First-principles data

MACE-MPA-0 (machine-learned potential) predicts that monoclinic MgPd₂Ag₆ (space group C2/m, #12) has a ΔEf of -0.2 eV atom⁻¹.

r²SCAN-L predicts that monoclinic Zr₃MoC₂N₂ (space group Cm, #8) (remark: doubtful: it includes the strain energy of another functional's geometry) has a ΔEf of -1.2 eV atom⁻¹.

HSE06 predicts that orthorhombic Cd₃HgSe₂Te₂ (space group Amm2, #38) has a ΔEf of -0.6 eV atom⁻¹.

LDA predicts that tetragonal W₄Pt₅Cu (space group P4/mmm, #123) (remark: doubtful: it includes the strain energy of another functional's geometry) has a ΔEf of -0.2 eV atom⁻¹.

r²SCAN+rVV10 gives a two-dimensional (2D) nanosheet of monoclinic Mg₂VI₆ (space group C2/m, #12) (1 layer) a ΔEf of -1.3 eV atom⁻¹.

rMS-RPBEl predicts that a sheet of FeNiSe4 (space group C2/m) (1 layer) (remark: doubtful: it includes the strain energy of another functional's geometry) has a ΔEf of -0.2 eV atom⁻¹.

PET-OMAD-S (machine-learned potential) gives rhombohedral Mg₃Ga (space group R-3m, #166) a ΔEf of -0.1 eV atom⁻¹.

HSE06 predicts that triclinic Ga₄Al₂PSb₂As₃ (space group P1, #1) has a ΔEf of -0.4 eV atom⁻¹.

r²SCAN+D3(BJ)-ATM gives monoclinic Hf₃Ti₂S₂Se₈ (space group C2/m, #12) (remark: doubtful: it includes the strain energy of another functional's geometry) a ΔEf of -1.5 eV atom⁻¹.

rMS-RPBEl predicts that Cu2ZnSiSe4 (space group P1) (remark: doubtful: it includes the strain energy of another functional's geometry) has a ΔEf of -0.3 eV atom⁻¹.

r²SCAN gives half-Heusler ErNiSb (remark: doubtful: it includes the strain energy of another functional's geometry) a ΔEf of -1.1 eV atom⁻¹.

SevenNet-0 (machine-learned potential) predicts that monoclinic Al₈As₃PSb₄ (space group C2, #5) has a ΔEf of -0.3 eV atom⁻¹.

PET-OMat-S+D3(BJ) (machine-learned potential) gives Zr2Pt2AlBi (space group I-42d) a ΔEf of -0.9 eV atom⁻¹.

PBEsol predicts that tetragonal V₄N₅ (space group I4/m, #87) has a ΔEf of -1.1 eV atom⁻¹.

LDA predicts that orthorhombic Na₂SnI₄ (space group Cmmm, #65) has a ΔEf of -1.2 eV atom⁻¹.

PBEsol gives cubic V₄Mn₃Mo (space group Im-3m, #229) a ΔEf of -0.2 eV atom⁻¹.

r²SCAN predicts that cubic CdHg₃S₄ (space group P-43m, #215) (remark: doubtful) has a ΔEf of -0.3 eV atom⁻¹.

r²SCAN+D3(BJ)-ATM+SOC gives monoclinic CdHgSe₂ (space group Cm, #8) (remark: doubtful: it includes the strain energy of another functional's geometry) a ΔEf of -0.5 eV atom⁻¹.

PBEsol gives In3GaAl2As6 (space group Cm) a ΔEf of -0.3 eV atom⁻¹.

PET-OMAD-S (machine-learned potential) gives orthorhombic ZrTi₂WN₂ (space group Amm2, #38) a ΔEf of -1.2 eV atom⁻¹.

rev-vdW-DF2 gives LaPd2Ga (space group R-3m) (remark: doubtful: it includes the strain energy of another functional's geometry) a ΔEf of -0.8 eV atom⁻¹.

LDA gives eta-AuSn4 (space group Ccce) (remark: doubtful: it includes the strain energy of another functional's geometry) a ΔEf of -0.1 eV atom⁻¹. As measured, AuSn4 (phase not stated) has a formation enthalpy of -9.25 kcal/mol (298.15 K).

WC predicts that tetragonal HfZrAg₂ (space group P4mm, #99) (remark: doubtful: it includes the strain energy of another functional's geometry) has a ΔEf of -0.2 eV atom⁻¹.

PBEsol gives trigonal V₆NiP (space group P3, #143) a ΔEf of -0.4 eV atom⁻¹.